DFT results

Within r²SCAN molecular dynamics, the recoil ejection of GeBr2 from the surface of initially bare Ge(100), with buckled dimers (p(2×2)), then modified (added Br: 12.5 per nm²) (kick along the outward normal to the group GeBr2 as a whole, which has 2 Ge-Ge bonds to the surface and whose Ge lies 1.57 Å below the highest atom, 1.28 nm² cell at 0 K, one trajectory after a recoil of 3.29 eV) is found to have a magnetic moment summed over the atomic spheres of the GeBr2 at 33.32 fs of 0.00 Bohr magnetons, a magnetic moment summed over the atomic spheres of the GeBr2 at 68.79 fs of 0.00 Bohr magnetons, a magnetic moment summed over the atomic spheres of the GeBr2 at 116.79 fs of 0.00 Bohr magnetons, a magnetic moment summed over the atomic spheres of the GeBr2 at 176.79 fs of 0.19 Bohr magnetons, a magnetic moment summed over the atomic spheres of the GeBr2 at 248.79 fs of 0.09 Bohr magnetons and a magnetic moment summed over the atomic spheres of the GeBr2 at 326.79 fs of 0.04 Bohr magnetons.